First-principles data

ordered PbSn₀.₅Ge₀.₅ in P4̄m2 (uniaxial [110] strain of -3%) was studied in rVV10, where its density of states within about 0.2 eV of the Fermi level equals 0.215 states/eV per atom and its mean Fermi velocity equals 6.820 10⁵ m/s. Within PET-OMat-S (machine-learned potential), Hf₃Ti₂Ge₃ in P6₃/mcm is found to have an energy of formation of -0.74 eV/atom. SbAlN₂ in Pmc2₁ was studied in LAK, where its volume equals 16.8 Å³/atom. A free-standing 2D crystal of Sb₂Se₃ (antimony selenide) (cell parameters taken from Sb₂S₃) was studied in HSE03, where its electron affinity equals 3.99 eV. Within HSE03, ZrPtS₄ in P2/m (+3% axial strain along [010] at fixed cross-section) is found to have a calculated band gap of 1.01 eV. Within HSE06, ordered Sn₀.₂Si₀.₈C in R3m is found to have a calculated smallest direct gap of 3.387 eV. ZrMnSn in P6̄2m was studied in PBE, where its energy of formation equals -0.26 eV/atom. Within PBEsol, Ca₂H₃NO₆ in P6̄2m is found to have a mean electron mass of 1.83 m_e. Within PBE, CuFeSe₂ (copper iron selenide) in P3m1 (-1.5% isotropic strain within the (0001) plane) is found to have a net moment of 0.89 μB/atom. MgPbO2 in P4mm was studied in r2SCAN, where its mean electron mass equals 0.64 m_e. Within MS2, GaBC in P6̄m2 is found to have a density of states within about 0.2 eV of the Fermi level of 0.213 states/eV per atom and a mean Fermi velocity of 9.012 10⁵ m/s. hcp cadmium was studied in SCAN, where its density of states within about 0.2 eV of the Fermi level equals 0.207 states/eV per atom and its mean Fermi velocity equals 14.10 10⁵ m/s. Within PBE, HfWN2 in P-6m2 is found to have a volume of 12.7 Å³/atom. TaWMo₂S₈ in P6̄m2 was studied in LDA (remark: doubtful: it includes the strain energy of another functional's geometry), where its energy of formation equals -1.09 eV/atom. Within PET-OMAD-S (machine-learned potential), InH₂Cl in P6/mmm is found to have a lowest optical phonon at the zone centre (negative if imaginary) of -51.25 cm⁻¹. Within PET-OMat-S (machine-learned potential), InBN₂ in R3m is found to have an energy of formation of 0.13 eV/atom. Within PBEsol, fluorite-type SiO2 in Fm-3m (remark: doubtful: it includes the strain energy of another functional's geometry) is found to have an energy relative to the P63/mmc structure of 809.9 meV/atom. Cs₂AuMnCl₆ in P3̄m1 was studied in PBE, where its volume equals 30.3 Å³/atom. Within PBEsol, ferroelectric lithium niobate (-1.5% isotropic strain within the (112̄0) plane) is found to have a strain normal to the (11-20) plane of 1.002 %. Within PET-OMAD-S+D3(BJ) (machine-learned potential), ordered W₀.₅Mo₀.₅Se₂ in P6̄m2 is found to have a lowest optical phonon at the zone centre (negative if imaginary) of 31.77 cm⁻¹. SbFeO₃ in R3m was studied in r2SCAN, where its volume equals 13.0 Å³/atom. Within HSE06@PBE, calcite-type gallium borate in R3̄c (uniaxial [11̄00] strain of -1%) is found to have a calculated band gap of 6.08 eV. ordered InTe₀.₂₅Se₀.₅S₀.₂₅ in P3m1 was studied in PBE+D3(BJ), where its lattice constant a equals 4.071 Å, its lattice constant c equals 16.76 Å, its density equals 5.362 g/cm³ and its mean distance to the nearest neighbour equals 2.679 Å. HfSnSi2O8 in P2 (+1% biaxial strain in the (010) plane) was studied in r2SCAN, where its energy relative to the unstrained cell equals 1.629 meV/atom and its mean in-plane stress, positive in tension equals 2.692 GPa.